Q: What does ωB97M-V//ωB97X-D3(BJ) give for the gas-phase dissociative ionization e⁻ + HfCl4(py) → HfCl4⁺ + pyridine + 2 e⁻ (py: pyridine) (remark: not checked against measurements)?
A: The thermochemical threshold energy at 0 K is 12.44 eV.